Calculated properties

Q: What does MACE-MPA-0 (machine-learned potential) give for Al3GaN2P2 (Pm) (+3% [001] uniaxial strain)?
A: The V/N is 15.2 Å³ per atom.

Q: What does optB86b-vdW give for Hf4RhZn (P4/mmm) (+2% (001) biaxial strain)?
A: The V/N is 19.1 Å³ per atom.

Q: What does BEEF-vdW give for Mo2TaTi (F-43m)?
A: The V/N is 16.5 Å³ per atom.

Task: estimate the HISS result for Mo2Ag2Cu (I4mm) (+0.8% uniaxial strain along [001]).
Answer: V/N 15.2 Å³ per atom